Calculated properties

Within DFT (PBEsol), NiWO4 (P2/c) (-2.4% uniaxial strain along [001]) is found to have a calculated bandgap of 0.4 eV. In the lab, unstrained NiWO4 (wolframite, P2/c) shows a band gap of 2.97 eV.
Within DFT (PBEsol), Mg₄SSeTe₂ (Aem2) is found to have an E_form of -1.1 eV/atom.
ZrSi₂N₄ (R3m) (biaxial ε∥ = +3.6%, (0001) plane) was studied in DFT (PBEsol) (remark: without LO-TO splitting), where its highest-frequency Γ mode without LO–TO splitting equals 918 cm⁻¹.
Within MACE-MPA-0 (machine-learned potential), the barium lutetium niobium oxide Ba₂LuNbO₆ (Fm3̄m) is found to have an aggregate compressional wave velocity VP of 5.990 km s⁻¹, a polycrystalline transverse sound velocity of 3.402 km s⁻¹ and a θD from elastic constants of 455.5 K.